Simulation summary

TiCuGe (space group I4/mmm) by r2SCAN+rVV10 → crystal density 7.12 g/cm³, energy relative to competing phases -38 meV/atom, cohesive energy Ec 4.87 eV per atom, density of states at the Fermi level 0.31 per eV per atom
BaRu2Rh2B4 (space group P-4) by DFT (PBE) → crystal density 8.20 g/cm³, cohesive energy Ec 6.11 eV per atom, density of states at the Fermi level 0.22 per eV per atom
Mn2FeGaC (space group P4/mmm) by DFT (PBE) → crystal density 7.56 g/cm³, energy relative to competing phases 23 meV/atom, cohesive energy Ec 4.74 eV per atom, density of states at the Fermi level 0.85 per eV per atom
Li₂PbO₂ (space group C2/m) by DFT (r2SCAN) → crystal density 5.94 g/cm³, energy relative to competing phases 78 meV/atom, cohesive energy Ec 3.94 eV per atom
Tl2MnO4 (space group Fddd) by r2SCAN+rVV10 → crystal density 7.24 g/cm³, cohesive energy Ec 4.05 eV per atom, density of states at the Fermi level 0.228 per eV per atom
ScCoSn (space group Imm2) by DFT (r2SCAN) → crystal density 6.49 g/cm³, energy relative to competing phases 89 meV/atom, cohesive energy Ec 4.38 eV per atom, density of states at the Fermi level 0.45 per eV per atom
WO2(TeO3) (space group P-1) by r2SCAN+D4 → crystal density 6.75 g/cm³, energy relative to competing phases 29 meV/atom
Fe₉Rh₃Ir₄ (space group Pm-3m) by DFT (r2SCAN) → crystal density 12.30 g/cm³, energy relative to competing phases 25 meV/atom, cohesive energy Ec 5.61 eV per atom, density of states at the Fermi level 0.62 per eV per atom